| crystal | symmetry | system | functional | remark | result |
|---|---|---|---|---|---|
| amorphous In-Ga-Zn oxide (In:Ga:Zn = 4:1:1) | - | In atom (bonded to 5 O at 2.03 to 2.36 Å), defect-free, quenched sample 6 | r²SCAN with semicore states | such values missed their lab check, which had only other elements; a learned potential made the glass | C_Q (e²qQ/h) of ¹¹⁵In 282 MHz |
| MgO(100) with 2 F substituted for each O at 11.4 per nm², from the bare surface | - | recoil ejection of Mg from the surface, individual trajectory of magnesium recoiling perpendicularly outward from 0.45 Å below the slab's highest atom, initial kinetic energy 15.9 eV, 5 Mg–F bonds to the surface, 0 K, 1.41 nm² cell | r²SCAN molecular dynamics | - | vertical rise Δz of Mg at 4.84 fs 0.54 Å; vertical rise Δz of Mg at 9.85 fs 1.08 Å; vertical rise Δz of Mg at 14.33 fs 1.52 Å; vertical rise Δz of Mg at 20.39 fs 2.06 Å; vertical rise Δz of Mg at 27.55 fs 2.59 Å; vertical rise Δz of Mg at 34.56 fs 3.03 Å |
| GaP (gallium(III) phosphide) | P63mc | WZ, [0001] tension, other σ_ij = 0 | PBEsol | - | true tensile stress at 15% strain 16.2 GPa; true tensile stress at 17.5% strain 15.9 GPa; true tensile stress at 20% strain 14.3 GPa |
| insertion VCl4(g) + SiF2(g) → V(SiClF2)Cl3(g) | - | - | CCSD(T)//ωB97X-D3(BJ) | the same calculation in ωB97M-V missed its lab check on transition metals' reaction enthalpies | enthalpy change of the reaction at 298 K -118.0 kJ/mol |
| hydrogen-covered silicon (001)-2×1 surface with its in-plane lattice parameter changed by +3.0% | - | neutral Te atom on Si's site, 2.51 nm² slab cell | r²SCAN+rVV10 | this method missed its lab check | segregation energy from the ninth to the sixth atomic layer, negative if favourable -0.02 eV; segregation energy, layer 9 → top layer, referenced to ½ H2 for the H released from that site, negative if favourable -1.46 eV |
| amorphous oxide of Ga and Zn in the atomic ratio 2:1 | - | Ga atom (bonded to 4 O at 1.82 to 1.91 Å) (the lower in coupling of 2 such), pristine structure from quench run 8 | r²SCAN with semicore states | such values missed their lab check; a learned potential made the glass | ⁷¹Ga quadrupole coupling constant (C_Q) 16.5 MHz |
| aqueous-phase HBr attack cleaving the Ti–N linkage of the Ti(OH)3-NHTi(OH)3 cluster representing an oxidized titanium nitride surface | - | with 3 extra waters treated explicitly, 1 mol L⁻¹ preassembled etchant, metal first coordinates the incoming group | LC-ωPBE-D3(BJ)/SMD//B3LYP-D4 | this method missed its lab check; rough, as its top isn't a saddle; the metal has fewer neighbors than in many solids, so may react far more easily than its film; the metal may hold too few waters; ωB97M-V's barriers on metals are below measured ones; forms with a further bridge, which can be much lower, were left out | Δ‡G at 25 °C (greatest increase from the reactants or any preceding local minimum) 30.6 kJ/mol; lg(k/s⁻¹) per bond from Eyring theory at 25 °C and c(preassociated etchant) = 1 mol/L 7.4 |
| α-Al2O3 | R-3c | C on O's site, net spin 2 μB at charge 0 and 1 μB at charge -1 | r²SCAN + one-dimensional multiphonon theory with HSE06 coupling | other routes probably dominate; such values missed their lab check badly, and real capture can be far faster | direct NMP hole capture cross section, 300 K, charge state -1 8e-22 cm² |
| hydroxylated rutile SnO2 (110) surface with terminal and bridging OH densities of 4.7 and 4.7 nm⁻² respectively | - | reaction O-H* + Ga(NMe2)3 → O-Ga(NMe2)2* + HNMe2 (first ligand exchange), 1.29 nm² slab cell | r²SCAN+rVV10 | this method missed its lab check on barriers; no saddle was found; sensitive to the slab's thickness; the barrier from the intact adsorbed state is unknown; the path ends above the lowest product, and the step's own rise may be far lower | ΔE‡_overall, largest rise from any state to a subsequent one, desorption step included 1.78 eV |
| GaAs (gallium(III) arsenide) | - | vanadium substitutional on Ga, charge -1, spin 3/2, about C3v symmetry, nucleus: Ga with 4 As at 2.42 to 2.46 Å, 4.15 Å from the atom with the most spin, mean of 3 alike | r²SCAN on HSE06 geometries | the isotropic part lacks core polarization; in a test radical the isotropic part was over 25% off the all-electron value | ⁶⁹Ga isotropic hyperfine coupling 90.0 MHz; Ga-69 dipolar hyperfine constant A_dip (A∥ = A_iso + 2A_dip) 1.43 MHz |
| pristine monoclinic ZrO2(-111) | - | surface Zr atom (bonded to 6 O, and to N of the adsorbate; 0.9 Å below the adsorbate-free surface's top heavy atom; one of 2 alike) beside intact adsorbed SiH(NMe2)3, 0.75 nm⁻² coverage | r²SCAN+rVV10 | - | minimum Zr–O bond length 2.09 Å; length of the longest zirconium–oxygen bond 2.32 Å; bond length between surface Zr and adsorbate N 2.27 Å |
| FE BaTiO3 (tetragonal, P4mm, (001) orientation) contacted on both sides by VN(001) electrodes shorted together | - | 16 cation planes thick, ending in TiO2 below and BaO above, rock-salt VN strained to fit the film, abrupt single-domain model, polarized toward the top interface | HSE06 band edges on the r²SCAN+rVV10 line-up | this method missed its lab check; carriers spilled into the film in r2SCAN+rVV10, so barriers and fields reflect a pinned band edge, not the interface | E_C − E_F at the interface that the polarisation points away from 0.24 eV; Φ_n (P pointing toward the interface) 0.33 eV; Φ_p (P pointing away from the interface) 3.09 eV; p-type Schottky barrier with polarisation pointing towards the interface 3.00 eV |
| the aqueous cleavage of the Si-O bond of Si(C2H5)(CH3)2-OSiH3 (a cluster model of a silylated oxide or low-k film) by F⁻ | - | 3 further explicit waters, etchant at 1 mol/L, associative path | r²SCAN-D4/SMD//B3LYP-D4 | this method missed its lab check | Gibbs free energy of the reactant complex relative to the separated reactants at 25 °C 34.8 kJ/mol; ΔG‡(TS1) vs. separated reactants (Si–F formation, 25 °C) 91.1 kJ/mol; free energy of the adduct intermediate relative to the isolated reactants at 25 °C 79.2 kJ/mol; G_rel(TS2) at 25 °C (Si–O bond rupture, isolated reactants = 0) 82.4 kJ/mol; product-complex free energy at 25 °C, referenced to the free reactants 46.6 kJ/mol |
| perovskite SrTiO3 with 1 Ti replaced by Zn and 2 Sr by La in a supercell of 8 formula units | - | most stable configuration found, fully relaxed, P1 symmetry, pseudocubic a ≤ b ≤ c | LDA | the same calculation in r2SCAN+rVV10 missed its lab check; the cell is polar, so this may be a frozen ferroelectric's response; omits the quantum motion that keeps real SrTiO3 non-polar | fractional soft-mode contribution to ε_ion along a 0.19 |
| formation of Rh(CH2CHCH)(CO)2* and H* from Rh(CH2CHCH2)(CO)2* on the Al/Rh-terminated RhAl(110) slab at an initial coverage of 15.8 Rh* per nm² | - | simulation cell of 1.01 nm² in the surface plane | harmonic transition-state theory on r²SCAN+rVV10//rev-vdW-DF2 | the same calculation in rev-vdW-DF2 missed its lab check on clean surfaces' barriers; may be too fast, as any rise to the separated fragments isn't counted | log10 of the reactive sticking probability at 300 °C 0.0 |
| amorphous In-Ga-Zn-O (In:Ga:Zn = 1:4:1) | - | O atom (bonded to 3 Ga and 1 Zn at 1.85 to 2.20 Å), pristine structure from quench run 5 | LAK on r²SCAN geometries | such values missed their lab check; a learned potential made the glass | NQCC C_Q for ¹⁷O 3.69 MHz |